* Cr4AlN3 (space group P63/mmc), on the lattice of Ti4AlN3: r2SCAN magnetic moment per atom 1.4 μB per atom
* Co<sub>2</sub>Fe<sub>2</sub>Ga (space group R-3m, #166): LDA magnetic moment per atom 1.4 μB per atom